Calculated properties

PBE run on ordered Hf0.5Ti0.5SeTe, 2D form, uniaxial Δa/a_0 = +1.5%, with a the shortest lattice vector finished: resulting in-plane strain in the transverse direction = -0.321 %